CH3O adsorbed on Mo(321) precovered with 6.3 I per nm², 1.11 nm² cell / r2SCAN+rVV10//rev-vdW-DF2 (remark: the same calculation in rev-vdW-DF2 missed its lab check on clean surfaces) / formation energy (gas-phase references: CH4, H2O, H2) -0.25 eV / weakening of adsorption relative to the clean surface (positive if weaker) 0.64 eV
Zr(CH3)I3 on the Al-terminated (110) surface of D0₂₃ ZrAl3 / RPBE//rev-vdW-DF2 (remark: the same calculation in rev-vdW-DF2 missed its lab check) / formation energy (reference phases: Zr(s), CH4(g), HI(g), H2(g)) -4.33 eV
interstitial Zn near the interface of amorphous Al2O3 on amorphous InGaZn4O7, 0.7 Å into the amorphous Al2O3 from interface 1, bonded to 4 O at charge +2, Fermi level at the VBM of amorphous InGaZn4O7, against hcp Zn / DFT-HSE06 (remark: one site in one model; includes a wider rearrangement of the stack; not converged with the cell's size; a hybrid's energy for a metal is a doubtful reference; not checked against measurements) / E_form(q = +2) -5.23 eV
atomic Si adsorbed on Al/Cu-terminated η2-CuAl(001) (axes b < c < a) / optB88-vdW//rev-vdW-DF2 (remark: the same calculation in rev-vdW-DF2 missed its lab check) / ΔE_f [SiH4(g)/H2(g) reference] -0.40 eV
N on O's site near the interface of amorphous HfO2 on amorphous InGa3Zn2O8, 0.1 Å into the amorphous InGa3Zn2O8 from interface 1, at a site bonded to 2 Hf + 1 In, Fermi level at the VBM of amorphous InGa3Zn2O8, against N2 molecules and O2 molecules / DFT-HSE06 (remark: one site in one model; not checked against measurements) / E_form(q = 0) 5.04 eV
Hf on Zn's site near the interface of amorphous HfO2 on amorphous InGaZn4O7, 7.0 Å into the amorphous InGaZn4O7 from interface 1, at a site bonded to 4 O, Fermi level at the VBM of amorphous InGaZn4O7, against hcp Hf and hcp Zn / DFT-r2SCAN (remark: one site in one model; not checked against measurements) / E_form(q = +2) -8.34 eV
PtO(cod) adsorbed on Pt(111), cod: 1,5-cyclooctadiene / r2SCAN+rVV10//rev-vdW-DF2 (remark: the same calculation in rev-vdW-DF2 missed its lab check) / formation energy (reference phases: Pt(s), CH4(g), H2O(g), H2(g)) 8.26 eV
CH3N(CH3)CH2CH2N adsorbed on the Co/Si-terminated CoSi2(110) surface / r2SCAN+rVV10//rev-vdW-DF2 (remark: the same calculation in rev-vdW-DF2 missed its lab check) / formation energy (gas-phase references: CH4, NH3, H2) 2.69 eV
CCHCHC adsorbed on Al/Ru-terminated RuAl(110) / rev-vdW-DF2 (remark: this method missed its lab check) / ΔE_f [CH4(g)/H2(g) reference] 4.22 eV
CH3CO adsorbed on Ni-terminated δ-Ni2Si(100) (axes b < a < c) precovered with 15.3 Si per nm², slab area 1.05 × 10⁻¹⁴ cm² per cell / optB88-vdW//rev-vdW-DF2 (remark: the same calculation in rev-vdW-DF2 missed its lab check on clean surfaces; the surface itself rearranges) / formation energy (gas-phase references: CH4, H2O, H2) 1.09 eV / weakening of adsorption relative to the clean surface (positive if weaker) -0.50 eV
H interstitial near the amorphous ZrO2/amorphous Al2O3 interface, site in a-Al2O3 at 1.4 Å from interface no. 2, bound to 1 O in the +1 state and to 1 Zr in the -1 state, Fermi energy at the a-ZrO2 valence band edge, vs. H2 molecules / HISS (remark: one site in one model; the H stays a proton, with its electrons on the stack's own atoms; not checked against measurements) / E_form(q = 0) 1.34 eV
Ni(CH3CH(CH3)NCHCHNC(CH3)CH3)(iPr-dad) adsorbed on Ni/Si-terminated NiSi(010) (axes b < a < c), iPr-dad: 1,4-diisopropyl-1,4-diazabutadiene / rev-vdW-DF2 (remark: this method missed its lab check; some starts fell apart, so it may be short-lived) / formation energy (reference phases: Ni(s), CH4(g), NH3(g), H2(g)) 12.01 eV
interstitial H near the interface of HfO2 on In-terminated InP(001), 4.5 Å into the InP from interface 2, the lower cation-terminated (001) face of InP against HfO2, bonded to 1 H at charge +1, bonded to 1 In at charge -1, Fermi level at the VBM of InP, against H2 molecules / DFT-HSE06 (remark: one site in one model; not checked against measurements) / E_form(q = 0) 1.48 eV
Hf(CH3O)(MeCp)(CH3) adsorbed on Hf/N-terminated HfN(100) / rev-vdW-DF2 (remark: this method missed its lab check) / formation energy (reference phases: Hf(s), CH4(g), H2O(g), H2(g)) 3.59 eV
CHOH on Ru(0001) at an initial Cp coverage of 1.3 nm⁻², slab area 1.59 × 10⁻¹⁴ cm² per cell / optB88-vdW//rev-vdW-DF2 (remark: the same calculation in rev-vdW-DF2 missed its lab check on clean surfaces; an adsorbed state may be short-lived) / formation energy (gas-phase references: CH4, H2O, H2) 1.17 eV
an As vacancy near the interface of Al2O3 on cation-terminated In0.5Ga0.5As(001), 2.0 Å into the In0.5Ga0.5As from interface 1, the upper cation-terminated (001) face of In0.5Ga0.5As against Al2O3, at a site bonded to 2 Ga + 2 In, Fermi level at the VBM of In0.5Ga0.5As, against grey As / HISS (remark: one site in one model; includes a wider rearrangement of the stack; not checked against measurements) / E_form(q = +1) 0.96 eV / E_form(q = 0) 1.87 eV / E_form(q = -1) 2.62 eV / E_form(q = -2) 4.87 eV
O vacancy near the interface of amorphous Al2O3 on monolayer MoS2, depth 2.6 Å in a-Al2O3 from interface 2, 3-fold Al-coordinated site, E_F = E_V(1L-MoS2), O2 molecule as reference / HSE06+D3(BJ) (remark: one site in one model; not checked against measurements) / E_form(q = +1) 4.12 eV / E_form(q = 0) 6.17 eV
As vacancy in the interfacial region of pseudomorphic In0.5Al0.5As on In0.5Ga0.5As(001), 3.7 Å into the In0.5Ga0.5As from interface 1, at a site bonded to 2 Ga + 2 In, Fermi level at the VBM of In0.5Ga0.5As, against grey As / DFT-HSE06 (remark: one site in one model; not converged with the cell's size; not checked against measurements) / E_form(q = -1) 3.58 eV
interstitial H near the interface of SiO2 on relaxed Si0.25Ge0.75(001), 0.4 Å into the Si0.25Ge0.75 from interface 1, bonded to 2 Si at charge +1, bonded to 1 Si at charge -1, Fermi level at the VBM of Si0.25Ge0.75, against H2 molecules / HISS (remark: one site in one model; not checked against measurements) / E_form(q = +1) 0.57 eV / E_form(q = 0) 1.47 eV
H_i in low-density a-InGaZnO4 (ρ = 5.53 g/cm³), average over sites, Fermi energy at the conduction band bottom, with respect to ½H2 / HISS (remark: a learned potential made the glass; not checked against measurements) / E_form, charge state +1 -0.30 eV
atomic H adsorbed on Al/Co-terminated CoAl(110) precovered with 3.3 N(CH3)2 per nm², 0.91 nm² cell / rev-vdW-DF2 (remark: this method missed its lab check on clean surfaces) / ΔE_form, H2(g) reference -0.75 eV / weakening of adsorption relative to the clean surface (positive if weaker) -0.01 eV
H_O (one H on an O site) in amorphous In-Al-Zn oxide with In:Al:Zn = 3:1:2, averaged over sites, E_F = CBM, ½O2 and ½H2 references / DFT-r2SCAN (remark: a learned potential made the glass; not checked against measurements) / E_form, charge state +1 3.20 eV
vacant Si site near the boundary between Si2N2O and a Si(001) substrate, on the Si side, 3.5 Å from interface 2, site with 4 Si nearest neighbors, Fermi level at the Si valence band maximum, Si reservoir / HISS (remark: one site in one model; a nearby site is lower; a lower state of another sort isn't counted; includes a wider rearrangement of the stack; not converged with the cell's size; not checked against measurements) / E_form(q = 0) 2.99 eV
N at the O site near the SiO2-on-GaN polar-face interfaces, 1.3 Å into the amorphous SiO2 from interface 1, the Ga face, (0001), of GaN against SiO2, at a site bonded to 1 Ga + 1 Si, Fermi level at the VBM of GaN, against N2 molecules and O2 molecules / DFT-r2SCAN (remark: one site in one model; includes a wider rearrangement of the stack; not converged with the cell's size; not checked against measurements) / E_form(q = +3) 3.57 eV
N on O's site near the interface of amorphous Al2O3 on amorphous In3GaZn2O8, 0.2 Å into the amorphous Al2O3 from interface 1, at a site bonded to 3 Al, Fermi level at the VBM of amorphous In3GaZn2O8, against N2 molecules and O2 molecules / HISS (remark: one site in one model; not checked against measurements) / E_form(q = +1) 3.56 eV / E_form(q = 0) 5.49 eV / E_form(q = -1) 7.58 eV
H* on F-precovered, Si-terminated tetragonal WSi2(112) (7.2 F/nm²), slab area 1.24 × 10⁻¹⁴ cm² per cell / r2SCAN+rVV10//rev-vdW-DF2 (remark: the same calculation in rev-vdW-DF2 missed its lab check on clean surfaces; the surface itself rearranges; may include a further rebuilding of the surface) / ΔE_form, H2(g) reference -0.39 eV / weakening of adsorption relative to the clean surface (positive if weaker) 0.30 eV
interstitial O in amorphous In-Ga oxide (In:Ga = 2:1), at a site where it rests at charge 0 as a peroxide ion, with O bonded to Ga at 1.92 Å, In at 2.18 Å, and O bonded to In at 2.15 Å, In at 2.26 Å, Fermi level at the conduction band minimum, against ½O2 / DFT-r2SCAN (remark: a learned potential made the glass; not checked against measurements, and a related check on crystals missed; one site in one model) / E_form, charge state 0 0.73 eV / E_form, charge state -2 -0.60 eV
O vacancy near the interface of HfO2/SiO2 on Si(001) (model 2), 1.0 Å into the amorphous SiO2 from interface 3, the second interface of SiO2 with HfO2, at a site bonded to 2 Si, Fermi level at the VBM of Si, against O2 molecules / DFT-r2SCAN (remark: one site in one model; not checked against measurements) / E_form(q = +1) 6.69 eV / E_form(q = 0) 5.82 eV
CH3C(C)O adsorbed on the Si-terminated (011) surface of MnP-type RhSi (axes b < a < c) with 15.2 Si per nm² adsorbed beforehand, slab area 1.58 × 10⁻¹⁴ cm² per cell / r2SCAN+rVV10//rev-vdW-DF2 (remark: the same calculation in rev-vdW-DF2 missed its lab check on clean surfaces; the surface itself rearranges) / formation energy (gas-phase references: CH4, H2O, H2) 3.19 eV / weakening of adsorption relative to the clean surface (positive if weaker) -0.24 eV
O-site Cl in amorphous In-Ga mixed oxide ([In]:[Ga] = 1:1), O site originally coordinated by Ga (1.83 Å) and two In (2.09, 2.10 Å), E_F at the CBM, referenced to ½Cl2 and ½O2 / DD-PBE0 (remark: a learned potential made the glass; not checked against measurements; one site in one model; includes a lasting rearrangement of the glass) / E_form, charge state +1 1.83 eV
O interstitial near the amorphous HfO2/amorphous In3GaZn2O8 interface, 1.0 Å into the amorphous HfO2 from interface 1, bonded to 2 Hf + 1 O + 1 Zn at charge +2, bonded to 1 Hf + 1 In + 1 Zn at charge -2, Fermi level at the VBM of amorphous In3GaZn2O8, against O2 molecules / HISS (remark: one site in one model; includes a wider rearrangement of the stack; the defect moves or rebonds away from this site; not converged with the cell's size; not checked against measurements) / E_form(q = +2) -1.50 eV
an N vacancy near the interface of Si3N4 on GaN(1-100), 3.5 Å into the amorphous Si3N4 from interface 2, at a site bonded to 3 Si, Fermi level at the VBM of GaN, against N2 molecules / HISS (remark: one site in one model; not checked against measurements) / E_form(q = +1) 1.19 eV / E_form(q = 0) 5.25 eV